{"compound": "gaseous Se(NHMe)2", "method": "PBE0-D3(BJ)", "d(Se-N), centre to ligand [Å]": 1.831, "IAO charge on the central Se [e]": 0.44, "central-atom Se charge from Bader charge analysis [e]": 0.73}